Calculated properties

* hydroxyl-terminated MgO(111) with 13.1 bridging OH groups per square nanometer, Al atom (bonded to 2 C and Cl, and to O of the surface) of intact adsorbed AlMe2Cl, coverage 1.09 per nm²: PBEsol ΔSCF on r2SCAN+rVV10 geometries (remark: not checked against measurements) core-level Al 2p3/2 binding-energy shift (relative to Al bonded to 2 C and Cl in gaseous AlMe2Cl) -3.98 eV